Calculated properties

AgCu5 (space group Cmmm), (010) surface, 16.4 Å film
functional: DFT (r2SCAN)
nearest-neighbor distance averaged over all atoms: 2.558 Å
film thickness (nucleus to nucleus): 14.65 Å
shortest interatomic distance d_min: 2.507 Å

Pd2SeS3 (space group P2_1, #4), tellurium-on-selenium substitution, 1 in 4
functional: r2SCAN+rVV10
lattice parameter a: 5.677 Å
b: 5.567 Å
lattice constant c: 7.653 Å
average bond length at the dopant site (3 nearest neighbors): 2.504 Å
volume change per atom: 1.768 %

AuSrP (space group P6_3/mmc, #194)
functional: DFT (LDA)
calculated electronic gap between occupied and empty levels: 0.000 eV

Sc2V2AsP3O16 (space group Cm)
functional: DFT (r2SCAN)
volumetric mass density: 3.715 g/cm³
nearest-neighbor distance averaged over all atoms: 1.640 Å
lattice parameter a: 15.13 Å
b: 5.337 Å
lattice constant c: 7.951 Å
β (conventional cell): 121.0 degrees

W4VO12 (space group I4/mmm, #139), neutral oxygen vacancy (2-fold site), 34-atom cell, from the pure elements
functional: DFT (PBEsol)
formation enthalpy: 4.20 eV

SnLa2BaO6 (space group P2_1/c, #14), (001) facet, 13.1 Å film
functional: DFT (r2SCAN)
calculated minimum direct band gap: 3.143 eV

ZrNbCN (space group P3m1)
functional: TPSS
density of states within about 0.4 eV of the Fermi energy: 0.234 states/eV per atom

orthorhombic CaZrO3 (space group Pnma), (001) surface, 8.3 Å film
functional: HSE03
calculated E_gap: 5.04 eV